With r²SCAN, we obtain for the 11 O atoms (those within 4 Å of the defect) at an O vacancy (charge +2; the missing O was bonded to 4 Zn; nearest metals Zn at 2.0 Å, Zn at 2.2 Å, Zn at 2.6 Å, Zn at 2.9 Å and Zn at 3.3 Å) in amorphous Ga-Zn oxide (Ga:Zn = 1:5) (remark: not checked against measurements; a learned potential made the glass; without the cell's charged background, about 0.2 eV higher per unit of positive charge) a mean initial-state O 1s binding-energy shift (relative to the same atoms without the defect) of 0.36 eV. With r²SCAN, we obtain for the 24 non-hydroxyl O atoms (those within 4 Å of the defect) at an O vacancy with two H 2.2 and 4.7 Å away (charge +2; as one H on metal and a hydroxyl; the missing O was bonded to 2 In, 1 Ga and 1 Zn; the metals nearest to the vacant site are Zn at 2.0 Å, Ga at 2.1 Å, In at 2.5 Å, In at 2.9 Å and Ga at 3.2 Å) in amorphous oxide with a metal composition of In:Ga:Zn = 1:2:1 (remark: not checked against measurements; a learned potential made the glass; without the cell's charged background, about 0.2 eV higher per unit of positive charge) a mean initial-state O 1s binding-energy shift (relative to the same atoms without the defect) of 0.13 eV.